Computed values

We ran r2SCAN meta-GGA on an O atom (bonded to 1 In, 2 Ga and 1 Zn at 1.81 to 2.63 Å) in a-InGaZnO4 at a low density of 5.24 g/cm³ (pristine structure from quench run 1) (remark: such values missed their lab check; a learned potential made the glass; the sign means little, as η is near 1) and found that its nuclear quadrupole coupling constant C_Q of ¹⁷O is 2.96 MHz and its quadrupolar asymmetry parameter η_Q is 0.98.